Crystal  System  Theory  Remark  Result
interstitial H at the coincidence interface of B20 CoSi(001) with bcc Ta(110)  interfacial solute density of one atom per 1.15 nm², 6:15 surface cells in coincidence at 1°, tantalum layer strained by 2.7% and -3.2%  GGA-PBEsol  not checked against measurements; an idealized interface, with no sites tried inside the Ta; the interface was relaxed in a higher electronic state  E<sub>seg</sub>,min (bulk interstitial reference in CoSi, negative = bound) -1.21 eV
interstitial O at the coincidence interface of B20 CoSi(001) with TiN(001)  solute at the most stable interstitial site, one per 0.77 nm², 4:9 coincidence cell, 0° rotation, TiN strained by -2.4% and -2.4%  r²SCAN  not checked against measurements; an idealized interface, with no sites tried inside the TiN; may not be fully relaxed; the host has moments that may be an artifact; the interface was relaxed in a higher electronic state  E<sub>seg</sub> relative to a bulk CoSi interstitial site (negative = bound) -3.49 eV
interstitial N at the coincidence interface of B20 CoSi(001) with Ta-terminated WC-type TaN(0001)  solute at the most stable interstitial site, one per 1.54 nm², 8:21 coincidence cell, 0° rotation, TaN strained by -0.5% and -1.5%  r²SCAN  not checked against measurements; an idealized interface, with no sites tried inside the TaN; the host has moments that may be an artifact; the interface was relaxed in a higher electronic state  E<sub>seg</sub> relative to a bulk CoSi interstitial site (negative = bound) -3.88 eV